## Mn3Pd5(110) in Cmmm, no. 65
DFT (r2SCAN) results
surface energy σ: 1.81 J m⁻²

## YZnGe(10-14) in P63/mmc, no. 194
DFT (r2SCAN) results
surface energy σ: 1.19 J m⁻²

## Sr2NdRuO6(001) in P21/c, no. 14
DFT (r2SCAN) results
surface energy σ: 1.09 J m⁻²

## HfZr2Rh3 in P-3m1, (11-20) surface
DFT (r2SCAN) results
surface energy σ: 1.48 J m⁻²

## LiFeAlH6 in P63, (10-12) surface, no spin
DFT (r2SCAN) results
remark: perhaps lowered by a distortion
surface energy σ: 0.79 J m⁻²

## Sc6FeAs2 in P-62m, (11-20) surface, no spin
DFT (PBEsol) results
surface energy σ: 1.21 J m⁻²

## HfCoGa2 in I4mm, (100) surface, no spin
DFT (r2SCAN) results
surface energy σ: 1.90 J m⁻²

## Hg2InBi5(100) in Cm, no. 8
r2SCAN+rVV10 results
surface energy σ: 0.45 J m⁻²

## Sr3Ga2O6(01-12) in R-3, no. 148
DFT (r2SCAN) results
surface energy σ: 1.06 J m⁻²

## MgPd4H4(310) in I4/m, no. 87
DFT (r2SCAN) results
surface energy σ: 1.06 J m⁻²

## CsCl-type ScAl(110)
DFT (r2SCAN) results
surface energy σ: 1.31 J m⁻²

## MAB phase manganese aluminum boride(041)
DFT (r2SCAN) results
surface energy σ: 1.85 J m⁻²